Calculated properties

Calculations on the band of the Si-O stretch of OH bonded to Hf and Si (one mode per cell) at the reacting site before the step O-Hf(OMe)3* + H2O → O-Hf(OH)(OMe)2* + MeOH (earlier: Hf(OMe)4 monomer binds at O-H and loses OMe as MeOH) on hydroxylated α-cristobalite SiO<sub>2</sub>(101) (single silanols, 4.9 OH/nm²) (1.6 nm² per periodic cell) with rev-vdW-DF2 (remark: not checked against measurements) yield an I<sub>IR</sub> per cell (E ⊥ surface) of 72 km/mol.